We ran r2SCAN meta-GGA on monoclinic ordered PtSSe0.5Te0.5 (Pm, monoclinic) (remark: doubtful: it includes the strain energy of another functional's geometry) and found that its heat of formation is -0.4 eV per atom.